Simulation summary

1. KCN (space group Cc), at 2 GPa: HSE06+BSE median energy of optical excitations 10.00 eV
2. antifluorite Mg2Ge (space group Fm-3m), -1% uniaxial strain along [001]: mTASK median energy of optical excitations 4.424 eV
3. Sr2ZrPbO6 (space group P21/c): DFT (PBEsol) median energy of optical excitations 7.192 eV
4. Li2BaSiO4 (space group I-42m), +1% biaxial strain in the (100) plane: DFT (PBEsol) median energy of optical excitations 10.31 eV, energy relative to the unstrained structure 0.808 meV per atom, average in-plane stress (tensile positive) 1.294 GPa
5. ordered In0.8Al0.2P0.8Sb0.2 (space group Imm2), -1.5% biaxial strain in the (001) plane: DFT (PBEsol) median energy of optical excitations 3.826 eV, energy relative to the unstrained structure 3.267 meV per atom, average in-plane stress (tensile positive) -1.354 GPa
6. MgCu2GeSe4 (space group I-4): DFT (PBEsol) median energy of optical excitations 2.103 eV
7. YInCl6 (space group C2/c): rev-vdW-DF2 median energy of optical excitations 8.171 eV, ΔE relative to the C2 configuration -6.850 meV per atom
8. MgB2GeO6 (space group R-3), at 2 GPa: DFT (r2SCAN) median energy of optical excitations 12.92 eV
9. LiCa2AgCl6 (space group R3): DFT (LDA) median energy of optical excitations 8.592 eV
10. Ga2AlB2N5 (space group Imm2), +5.4% shear strain between [010] and [001]: TM median energy of optical excitations 8.909 eV
11. ordered YTa0.5Nb0.5O4 (space group P2), on the lattice of In2TaNbO8: DFT (r2SCAN) median energy of optical excitations 8.946 eV
12. Bi3SbSe2Te4 (space group Pm): DFT (LDA) median energy of optical excitations 1.981 eV
13. Sn3P4 (space group P-43m), +1.6% biaxial strain in the (111) plane, other dimensions held: DFT (r2SCAN) median energy of optical excitations 3.771 eV, energy relative to the unstrained structure 4.708 meV per atom, average in-plane stress (tensile positive) 1.846 GPa
14. tetragonal Bi4Ti3O12, at 5 GPa: DFT (r2SCAN) median energy of optical excitations 6.190 eV
15. CsTlSe (space group P4/nmm): AM05 median energy of optical excitations 3.597 eV
16. RbKNaAs (space group P63mc), on the lattice of RbKNaSb: DFT (r2SCAN) median energy of optical excitations 2.310 eV
17. Cu2AgAsSeS3 (space group Cm): DFT (r2SCAN) median energy of optical excitations 2.593 eV
18. Se (space group Cmcm): HLE17 median energy of optical excitations 2.681 eV
19. PbZrSe3 (space group Pm-3m): HSE06+BSE median energy of optical excitations 2.248 eV
20. LaSeH (space group P-6m2), on the lattice of LuSeH: SCAN median energy of optical excitations 5.986 eV
21. ordered CsAl0.5Ga0.5C2O6 (space group P-1), +2% uniaxial strain along [100]: mBJ median energy of optical excitations 15.41 eV
22. SiC2N4 (space group Pn-3m), +3.6% biaxial strain in the (111) plane, other dimensions held: DFT (PBEsol) median energy of optical excitations 5.712 eV, energy relative to the unstrained structure 35.50 meV per atom, average in-plane stress (tensile positive) 7.245 GPa
23. K2SrPbGe2O7 (space group P3): HSE06+BSE median energy of optical excitations 7.928 eV
24. LuAlB2O6 (space group R-3), +0.8% biaxial strain in the (0001) plane: DFT (PBEsol) median energy of optical excitations 11.15 eV, energy relative to the unstrained structure 1.389 meV per atom, average in-plane stress (tensile positive) 3.264 GPa